First-principles data

rVV10 predicts that InPS₃ in Cmc2₁ has an orientationally averaged effective hole mass (harmonic average) of 0.692 m0.
WC predicts that SrAg2Te2 in P-3m1 has an orientationally averaged effective hole mass (harmonic average) of 0.179 m0.
SCAN+rVV10 gives In₂GeCl₂Br₂ in Immm an orientationally averaged effective hole mass (harmonic average) of 0.719 m0.
GGA-PBEsol gives K₂Tl₂SeS₃ in Fmm2 an orientationally averaged effective hole mass (harmonic average) of 0.961 m0, a Voigt–Reuss–Hill shear modulus of 12.78 GPa, a Young's modulus E in the Hill approximation of 32.43 GPa, a Γ-point frequency of the computational cell's topmost phonon branch of 285.4 1/cm, a mixing enthalpy with respect to I4/mcm KTlSe₂ and I4/mcm KTlS₂ of 3.721 meV per atom and a Poisson's ratio (Hill) of 0.269.
GGA-PBEsol predicts that RbSbTe2 in R3m has an orientationally averaged effective hole mass (harmonic average) of 0.979 m0, a Voigt–Reuss–Hill shear modulus of 14.94 GPa, a Young's modulus E in the Hill approximation of 38.10 GPa, a C11 of 46.28 GPa and a C12 of 18.26 GPa.
HSE predicts that In₂C₃N₆ in R32 has an orientationally averaged effective hole mass (harmonic average) of 1.468 m0, a Voigt–Reuss–Hill shear modulus of 27.93 GPa, a Young's modulus E in the Hill approximation of 76.44 GPa, a C11 of 107.2 GPa, a C12 of 55.45 GPa and a C13 of 86.36 GPa.
GGA-PBEsol gives KTlS₂ in P-6m2 an orientationally averaged effective hole mass (harmonic average) of 1.245 m0, a Voigt–Reuss–Hill shear modulus of 8.69 GPa, a Young's modulus E in the Hill approximation of 23.10 GPa, a C11 of 45.86 GPa and a C12 of 35.61 GPa.
r²SCAN predicts that NaIrTe₂ in R3m has an orientationally averaged effective hole mass (harmonic average) of 0.570 m0.
r²SCAN predicts that Ca₆SeTe₅ in C2/m has an orientationally averaged effective hole mass (harmonic average) of 0.366 m0.
GGA-PBEsol predicts that YCoH₆ in R-3m has an orientationally averaged effective hole mass (harmonic average) of 0.326 m0, a Voigt–Reuss–Hill shear modulus of 58.02 GPa, a Young's modulus E in the Hill approximation of 142.8 GPa, a C11 of 190.2 GPa and a C12 of 48.89 GPa.
TASK gives In₃Al₂As₃P₂ in R3m an orientationally averaged effective hole mass (harmonic average) of 0.239 m0.
EV93 predicts that HfZr₂S₃Se₃ in P3m1 has an orientationally averaged effective hole mass (harmonic average) of 0.342 m0.
r²SCAN gives NaYSSe in R3m an orientationally averaged effective hole mass (harmonic average) of 0.574 m0.
GGA-PBEsol gives MgHfF₆ in Fm-3m (remark: doubtful) an orientationally averaged effective hole mass (harmonic average) of 3.397 m0.
r²SCAN predicts that SnZn₃Se₃Te in P3m1 has an orientationally averaged effective hole mass (harmonic average) of 0.272 m0.
GGA-PBEsol gives Cs₂CdSnBr₆ in Fm-3m an orientationally averaged effective hole mass (harmonic average) of 0.475 m0, a Voigt–Reuss–Hill shear modulus of 10.58 GPa, a Young's modulus E in the Hill approximation of 27.95 GPa, a C11 of 50.43 GPa and a C12 of 13.94 GPa.
r²SCAN+D3(BJ)-ATM gives BaGaAlTe₄ in P4/nbm an orientationally averaged effective hole mass (harmonic average) of 0.653 m0.
rMS-RPBEl gives RbBaSrO₆Br in R3m (remark: doubtful) an orientationally averaged effective hole mass (harmonic average) of 2.797 m0.
LDA gives MgTl₂ZnF₆ in Fm-3m (remark: doubtful) an orientationally averaged effective hole mass (harmonic average) of 1.561 m0.
r²SCAN predicts that KGaGe in P6₃/mmc has an orientationally averaged effective hole mass (harmonic average) of 0.072 m0.
GGA-PBEsol predicts that Ag₄Cd₂Si₂SeS₇ in Pm has an orientationally averaged effective hole mass (harmonic average) of 0.650 m0, a Voigt–Reuss–Hill shear modulus of 17.46 GPa, a Young's modulus E in the Hill approximation of 48.05 GPa, a Γ-point frequency of the computational cell's topmost phonon branch of 502.1 1/cm, a mixing enthalpy with respect to Pmn21 Ag₂CdSiS₄ and Pmn21 Ag₂CdSiSe₄ of 3.277 meV per atom and a Poisson's ratio (Hill) of 0.376.
optB88-vdW gives Cs₃Bi₃Te₂SSe₃ in Cm (remark: doubtful) an orientationally averaged effective hole mass (harmonic average) of 0.879 m0.
LDA gives Rb₂CdZnF₆ in Fm-3m (remark: doubtful) an orientationally averaged effective hole mass (harmonic average) of 1.027 m0.
MS0 predicts that Li₂SiSSe₂ in Imm2 has an orientationally averaged effective hole mass (harmonic average) of 0.764 m0.